1. polar orthorhombic (Pca21) HfO2 with Sc on 6.25% of the cation sites and compensating vacancies on 1.56% of the O sites, epitaxially strained to the (001) plane of the polar phase at +3% biaxial strain, in its own lowest-energy orientation, single Hf30Sc2O63 SQS: DFT (LDA) (remark: not checked against measurements) shortest edge of the pseudocubic cell 4.879 Å, middle edge of the pseudocubic cell 5.126 Å, longest edge of the pseudocubic cell 5.329 Å
2. polar orthorhombic (Pca21) ZrO2 with Be on 3.12% of the cation sites and compensating vacancies on 1.56% of the O sites, epitaxially strained to the (111) plane of the polar phase at +2% biaxial strain, in its own lowest-energy orientation, single Zr31BeO63 SQS: DFT (r2SCAN) (remark: not checked against measurements) shortest edge of the pseudocubic cell 5.111 Å, middle edge of the pseudocubic cell 5.132 Å, longest edge of the pseudocubic cell 5.329 Å
3. (Y,Ta)-codoped HfO2 in the non-polar Pbcn phase, with Y on 6.25% and Ta on 6.25% of cation sites, epitaxially strained to the (001) plane of the polar phase at -2% biaxial strain, in its own lowest-energy orientation, single Hf28Y2Ta2O64 SQS: DFT (r2SCAN) (remark: not checked against measurements) shortest edge of the pseudocubic cell 4.941 Å, middle edge of the pseudocubic cell 5.150 Å, longest edge of the pseudocubic cell 5.760 Å
4. polar orthorhombic (Pca21) Hf0.5Zr0.5O2 with Ba on 6.25% of the cation sites and compensating vacancies on 3.12% of the O sites, epitaxially strained to the (001) plane of the polar phase at +2% biaxial strain, in its own lowest-energy orientation, single Hf15Zr15Ba2O62 SQS: DFT (r2SCAN) (remark: not checked against measurements) shortest edge of the pseudocubic cell 5.014 Å, middle edge of the pseudocubic cell 5.152 Å, longest edge of the pseudocubic cell 5.419 Å